Calculated properties

With DFT (PBEsol), we obtain for BiTeS [C2/m, no. 12] (ε = +3.6% along [010], all other strain components zero) (remark: doubtful) a strain energy per atom of 6.100 meV atom⁻¹.

With PET-OMat-S (machine-learned potential), we obtain for half-Heusler TaFeSb [F-43m] (+1.6% biaxial strain in the (111) plane) a strain energy per atom of 6.870 meV atom⁻¹ and an average in-plane normal stress (+ tensile, − compressive) of 3.970 GPa.

With DFT-LDA, we obtain for zinc-blende CdTe [F-43m, no. 216] (-2% equibiaxial strain in (110)) a strain energy per atom of 5.913 meV atom⁻¹ and an average in-plane normal stress (+ tensile, − compressive) of -1.406 GPa.

With PET-OMat-S (machine-learned potential), we obtain for CaNi3ZnAl [P2/m] (-1% uniaxial strain along [100]) a strain energy per atom of 0.609 meV atom⁻¹ and a uniaxial stress (tension positive) of -1.302 GPa.

With GFN1-xTB (tight binding), we obtain for PtS [P4_2/m, no. 84] (ε = -4.5% along [110], all other strain components zero) a strain energy per atom of 21.52 meV atom⁻¹ and a uniaxial stress (tension positive) of -8.904 GPa.

With r2SCAN meta-GGA, we obtain for Ga2B4As3Sb3 [P3m1] (+1% biaxial strain in the (0001) plane) a strain energy per atom of 2.615 meV atom⁻¹ and an average in-plane normal stress (+ tensile, − compressive) of 2.177 GPa.

Calculations on SnS [Pnma, no. 62] (-1.2% uniaxial strain parallel to [001]) with optB86b-vdW yield a strain energy per atom of 0.279 meV atom⁻¹ and a uniaxial stress (tension positive) of -0.294 GPa.

With MEAM (force field), we obtain for AlN [R3m, no. 160] (-1.6% uniaxial strain parallel to [0001]) a strain energy per atom of 2.068 meV atom⁻¹ and a uniaxial stress (tension positive) of -3.915 GPa.

Calculations on LiRhS2 [P-3m1, no. 164] ([0001]–[1-100] shear strain: +4.5%) with r2SCAN+D3(BJ) yield a strain energy per atom of 3.652 meV atom⁻¹ and a shear stress component of 1.677 GPa.

Calculations on rutile GeO2 ([001]–[110] shear strain: +4.5%) with r2SCAN meta-GGA yield a strain energy per atom of 9.324 meV atom⁻¹ and a shear stress component of 7.138 GPa.

Calculations on CaHfGeO5 [C2/c, no. 15] (under biaxial strain of +3% in the (001) plane, other dimensions fixed) with MACE-MPA-0 (machine-learned potential) yield a strain energy per atom of 18.00 meV atom⁻¹ and an average in-plane normal stress (+ tensile, − compressive) of 6.582 GPa.

Calculations on Cu3PS4 [Pmn21] (-1% biaxial strain in the (010) plane) with DFT-LDA yield a strain energy per atom of 1.703 meV atom⁻¹ and an average in-plane normal stress (+ tensile, − compressive) of -1.670 GPa.

Calculations on Si [Ia-3] (+2.4% uniaxial strain along [111]) with r2SCAN meta-GGA yield a strain energy per atom of 5.703 meV atom⁻¹ and a uniaxial stress (tension positive) of 4.179 GPa.

Calculations on Cd4Zn3S6Se [R3m] (+0.5% biaxial strain in the (0001) plane) with r2SCAN meta-GGA yield a strain energy per atom of 0.394 meV atom⁻¹ and an average in-plane normal stress (+ tensile, − compressive) of 0.537 GPa.

Calculations on K2TlVSe4 [I-42m, no. 121] (-1% uniaxial strain parallel to [001]) with r2SCAN meta-GGA yield a strain energy per atom of 0.502 meV atom⁻¹ and a uniaxial stress (tension positive) of -0.530 GPa.

With LAK, we obtain for AgGaSe2 [P-4m2, no. 115] (+2.4% uniaxial strain parallel to [110]) a strain energy per atom of 1.032 meV atom⁻¹ and a uniaxial stress (tension positive) of 0.607 GPa.